Simulation summary

We ran RPBE on r2SCAN geometries on Ta vacancy (V_Ta) diffusion in Ta4N3 (I4/mmm) (ordered-alloy cell, matrix-element self-diffusion, no foreign solute) (remark: not checked against measurements; activation energies built on it missed their lab check) and found that its migration barrier (within the (001) plane) is 3.46 eV and its upper bound on the migration barrier (in all three dimensions) is 4.62 eV.
We ran HSE06-D3(BJ)//r2SCAN+rVV10 with a ωB97M-V cluster correction on the reaction SiH2Cl2(g) → SiHCl2* + H* (dissociative adsorption) at the two atoms of one dimer (bare Ge and bare Ge) on otherwise chlorine-covered germanium (001)-(2×1) surface (2.56 nm² simulation cell) (remark: not checked against measurements) and found that its adsorption energy before reaction (negative if bound) is -0.85 eV and its reaction energy (from the separated reactants to the product) is -1.72 eV.
We ran r2SCAN ΔSCF on r2SCAN+rVV10 geometries on the clean MgO(100) surface and found that its core-level O 1s binding energy (interior line, about 2 Å deep, from the vacuum level, calibrated to one measured line) is 533.87 eV.
We ran r2SCAN+rVV10 on a C_S center in ordered GeSe0.75S0.25 (P-1) (ordered alloy) and found that its Bader charge of the C atom (defect charge 0) is -1.30 e and its Bader charge of the C atom (defect charge -2) is -1.52 e.
We ran DD-r2SCAN on the V_Al-H_i associate in wurtzite aluminum nitride (P6_3mc) (ground-state configuration in each charge state) (remark: not checked against measurements) and found that its relaxation volume (charge -2, Fermi level at the valence band top) is 4.5 Å³, its relaxation volume (charge -2, Fermi level at the conduction band bottom) is -9.6 Å³, its slope of the formation energy with tensile biaxial strain in the (001) plane (charge -2, Fermi level at the valence band top) is -328 meV/%, its slope of the formation energy with tensile strain under uniaxial stress along [100] (charge -2, Fermi level at the valence band top, minimum over orientations) is -126 meV/% and its slope of the formation energy with tensile strain under uniaxial stress along [100] (charge -2, Fermi level at the valence band top, maximum over orientations) is -112 meV/%.
We ran rev-vdW-DF2//r2SCAN+rVV10 on bis(ethylcyclopentadienyl)ruthenium adsorbed on a full inhibitor layer of butylphosphonic acid (bound by BuPO3H2 → PC4H10O3* + ½ H2; 5.7 per nm²) on bare Ru(0001) slab (1.57 nm² periodic slab model) (remark: not checked against measurements; the reference layer relaxed to a lower form) and found that its molecular adsorption energy (negative if bound) is -0.60 eV.
We ran r2SCAN meta-GGA on the nearest metal to an H on metal at an O vacancy holding one H (charge -1; with two electrons trapped on metals) in a-InGaZnO4 cooled at a rate of 270 × 10¹² K/s (remark: such values missed their lab check; a learned potential made the glass; most sites may ionize in a larger cell; some sites aren't minima in HSE06; some sites include a lasting rearrangement of the glass; most sites are probably less stable than at charge +1) and found that its size of the quadrupole coupling C_Q of ⁷¹Ga (mean over 13 sites where that is Ga) is 21.9 MHz, its size of the quadrupole coupling C_Q of ⁷¹Ga (lowest of 13 sites where that is Ga) is 7.7 MHz, its size of the quadrupole coupling C_Q of ⁷¹Ga (highest of 13 sites where that is Ga) is 39.0 MHz, its scatter (1σ) of the size of the quadrupole coupling C_Q of ⁷¹Ga (over 13 sites where that is Ga) is 7.9 MHz, its size of the quadrupole coupling C_Q of ⁷¹Ga (mean over the 9 sites where it's bonded to 3 O and 1 H) is 23.7 MHz and its size of the quadrupole coupling C_Q of ⁷¹Ga (mean over the 3 sites where it's bonded to 4 O and 1 H) is 17.9 MHz.
When Al substituting for Ni at the asymmetric 35.4° grain boundary (1 -4 1)/(-11 -4 5) (Σ27) in CsCl-type NiAl (lowest arrangement found, 3.83 antisite atoms per nm²) is calculated with LAK + Landauer transport (remark: the same calculation in r2SCAN missed its lab check on pure metals' clean boundaries), the specific resistance is 0.985 fΩ m², the mean electron reflection probability (incident from the (1 -4 1) grain) is 49.4 %, the mean electron reflection probability (incident from the (-11 -4 5) grain) is 50.7 % and the Landauer conductance per area is 0.5074 ×10¹⁵ S/m².
When a pair of neutral Ne and Xe atoms in vacuum (lowest state identified, atoms colliding head-on, vs. initial relative kinetic energy) is calculated with scalar-relativistic ωB97M-V (remark: the same calculation in r2SCAN missed its lab check on noble gases' repulsion below 80 eV), the distance of closest approach (at 1 eV) is 2.347 Å, the distance of closest approach (at 3 eV) is 2.030 Å, the distance of closest approach (at 10 eV) is 1.651 Å, the distance of closest approach (at 30 eV) is 1.297 Å, the distance of closest approach (at 100 eV) is 0.991 Å and the distance of closest approach (at 300 eV) is 0.753 Å.
When a C_Sn center in romarchite (tin monoxide) is calculated with DD-RSH-CAM, the distance from the C atom to its nearest neighbour, O (charge 0) is 1.30 Å and the displacement of the C atom from the lattice site (charge 0) is 1.01 Å.
When perovskite LaAlO3 ((001) film at +1% biaxial strain, space group Imma, pseudocubic axes a ≤ b, single domain at 0 K and fixed strain) is calculated with DFT-LDA (remark: not checked against measurements), the permittivity between fields of ±1 MV/cm (normal to the film) is 24.2, the polarization induced by 1 MV/cm (normal to the film) is 2.06 μC/cm² and the energy density stored at 1 MV/cm (normal to the film) is 1.03 J/cm³.
When wurtzite ZnO with Mg on 50% of the cation sites (stress-free, one quasi-random Zn24Mg24O48 cell) is calculated with r2SCAN+rVV10 (remark: not checked against measurements), the electromechanical coupling kt² is 16.0 %.
We ran r2SCAN-D4//ωB97X-D3(BJ) on the gas-phase dissociation MoCp2(OH) → MoCp(OH) + Cp (remark: not checked against measurements) and found that its bond dissociation energy at 0 K is 3.09 eV.
We ran r2SCAN+rVV10//rev-vdW-DF2 on decomposition of adsorbed Rh(PF3)2 to adsorbed Rh(PF3) and adsorbed PF3 on Al/Rh-terminated RhAl(110) (remark: this method puts whole depositions too far uphill) and found that its reaction energy (each species adsorbed separately) is -0.02 eV.
When Pt6 cluster on Cu(111) (putative global minimum, unreacted with the surface) is calculated with r2SCAN+rVV10 (remark: this method missed its lab check; a larger cell may hold a lower, longer shape), the binding energy per atom against isolated adatoms (positive if bound) is 0.74 eV, the energy to detach one atom as an isolated adatom is 1.35 eV, the energy per atom relative to the bulk metal is 0.64 eV, the binding energy per atom against free atoms (positive if bound) is 5.47 eV, the energy to split into adsorbed clusters of 4 and 2 atoms is 1.94 eV and the energy to split into adsorbed clusters of 3 and 3 atoms is 1.63 eV.
When the reaction HCOOH* + I* → HCOO* + HI* on the Mo(321) surface is calculated with r2SCAN+rVV10//rev-vdW-DF2 (remark: the same calculation in rev-vdW-DF2 missed its lab check), the activation barrier from the separately adsorbed reactants is 1.45 eV.
We ran B2GP-PLYP-D3(BJ)//ωB97X-D3(BJ) on the gas-phase dissociation IrO2Br → IrOBr + O (remark: not checked against measurements) and found that its bond dissociation energy at 0 K is 5.22 eV.
When a Se_O center in wurtzite zinc oxide (P6_3mc) (charge 0, atom: Zn with 3 O at 1.96 to 1.97 Å and 1 Se at 2.33 Å, 2.3 Å from the defect) is calculated with HSE06 ΔSCF on r2SCAN geometries (remark: such values missed their lab check, which had only other elements), the core-level Zn 2p binding-energy shift (relative to the perfect crystal) is 0.12 eV.
We ran ωB97M-V//ωB97X-D3(BJ) on an intermediate in the gas-phase ligand-exchange reaction CuI + AlCl3 → CuCl + AlCl2I (singlet, both breaking and forming bonds present) (remark: not checked against measurements) and found that its enthalpy at 298 K relative to the separated reactants is -147.2 kJ/mol.
We ran optB88-vdW//r2SCAN+rVV10 on the reaction Hf(NMe2)4 → Hf(NMe2)3* + NMe2* (Hf(NMe2)4 = tetrakis(dimethylamido)hafnium) on bare Pt(111) slab (1.07 nm² periodic slab model) (remark: not checked against measurements; its electronic state is in doubt) and found that its reaction energy (from the separated reactants to the adsorbed products, with the surface annealed) is -3.11 eV.
When a freestanding 1.81-nm-thick (110)-oriented thin film of molybdenum disilicide (I4/mmm) (8 layers of atoms, upper face decorated with ordered fluorine adatoms at an areal density of 5.6 nm⁻²) is calculated with RPBE on rescaled r2SCAN geometries (remark: this method missed its lab check on elements' work functions), the work function (mean of the top and bottom faces) is 4.73 eV.
We ran r2SCAN meta-GGA on near-interfacial V_O defect with one H atom added, a-Al2O3 on a-In3GaZn2O8 (0.4 Å from interface 2 on the amorphous Al2O3 side) (remark: one site in one model; the passivant doesn't stay bonded at the defect; its depth differs with its charge; this method missed its lab check) and found that its O-H bond length (charge state +3) is 0.969 Å, its harmonic O-H stretch wavenumber (charge state +3) is 3692 cm-1, its anharmonic O-H stretch wavenumber (charge state +3) is 3515 cm-1, its harmonic O-D stretch wavenumber (charge state +3) is 2688 cm-1 and its anharmonic O-D stretch wavenumber (charge state +3) is 2593 cm-1.
When an isolated pair of neutral Mn and Ir atoms (lowest electronic state found, relative to the separate atoms) is calculated with scalar-relativistic PBE0 (remark: not checked against measurements), the interaction energy (0.7 Å apart) is 710.1 eV, the interaction energy (0.8 Å apart) is 399.1 eV and the interaction energy (0.9 Å apart) is 231.5 eV.
When wurtzite GaN co-doped with Ca (4.17% of cation sites) and Ta (2.08% of cation sites) (cell and ions relaxed to zero stress, single Ga45Ca2TaN48 SQS cell) is calculated with r2SCAN+rVV10 (remark: this method missed its lab check), the optical permittivity perpendicular to c is 5.51 and the optical permittivity along c is 5.68.